Calculations on Al4AsSb3 (R3m) with SevenNet-l3i5 (machine-learned potential) yield a single-crystal elastic constant C44 of 17.11 GPa, a ν_VRH of 0.340, an estimated Vickers hardness (empirical correlation) of 2.798 GPa, a longitudinal sound velocity vl (polycrystalline) of 4.387 km s⁻¹, a vt (polycrystal) of 2.161 km s⁻¹ and a Debye temperature from elastic wave velocities of 236.0 K.
With MACE-MPA-0 (machine-learned potential), we obtain for Mn2Pd3Ni5 (P4/mmm) (remark: without LO-TO splitting) a maximum zone-center phonon frequency (no LO-TO splitting) of 233 cm-1.
With DFT-r2SCAN, we obtain for Na2LiSbTe4 (I-4) (remark: doubtful: it relaxed to a cell whose proportions differ from the given one's by over 8%) an electron effective mass m* of 0.84 m_e.
Calculations on TaNb6MoC4 (P3m1) with DFT-PBEsol yield a calculated band gap of 0.00 eV.
With DFT-r2SCAN, we obtain for Cs4BiSbO5 (Cm) an onset of the high-absorption region (α ≥ 10/μm) of 3.221 eV, a reflectivity at 589 nm of 10.69 %, a n(589 nm) of 1.972, a 589 nm extinction coefficient of 0.000, a n(193 nm) of 1.836 and a 193 nm extinction coefficient of 0.722.
With PET-MAD-S 1.6 (machine-learned potential), we obtain for PbCdTe2 (P3m1) an atomic volume of 40.9 Å³ per atom.
With r2SCAN50, we obtain for Zn6STe5 (P3m1) (biaxially strained by +3% in the (10-10) plane) a calculated minimum direct band gap of 3.580 eV.
Calculations on YZnSn (P6_3/mmc) with DFT-PBEsol yield a formation enthalpy of -0.66 eV/atom.
With GLLB-SC, we obtain for GeIBr2 (C2/m) (pressure: 2 GPa) an electron effective mass m* of 0.85 m_e.
Calculations on CrPt2 (Immm) with DFT-r2SCAN (remark: not the ground state; doubtful) yield an atomic volume of 13.9 Å³ per atom.
With PET-OMat-S (machine-learned potential), we obtain for Hg6S2SeTe3 (P3m1) an atomic volume of 32.5 Å³ per atom.
With OFR2, we obtain for K2MnFCl4 (P4/mmm) (remark: doubtful: it includes the strain energy of another functional's geometry) a formation enthalpy of -1.90 eV/atom.
With DFT-r2SCAN, we obtain for PbSnZnS3 (I4mm) a formation enthalpy of -0.57 eV/atom.
Calculations on V2Pt3Zn (P4/mmm) (biaxially strained by -1.6% in the (110) plane) with PET-OMat-S (machine-learned potential) yield a strain energy per atom of 6.727 meV per atom and an avg. in-plane stress (+ = tension) of -4.854 GPa.
Calculations on Mn3NbFe2 (P4/mmm) with r2SCAN+SOC yield a near-Fermi-level density of states (DOS, window half-width ≈ 0.2 eV) of 1.070 states/eV per atom, a largest single-site spin moment (m_max) of 3.475 Bohr magnetons and a largest orbital moment magnitude on any atom of 0.042 Bohr magnetons.
In the lab, Li (phase not stated) shows a band gap of 0 eV (a metal, no gap). Calculations on Li (I4/mmm) with HSEsol yield a calculated band gap of 0.00 eV.